First-principles data

MgNiAs (space group Pnma), temperature: 1200
functional: PET-MAD, by classical dynamics at 300 K
linear expansion coefficient α at 300 K from uMLIP molecular dynamics: 21.7 10⁻⁶/K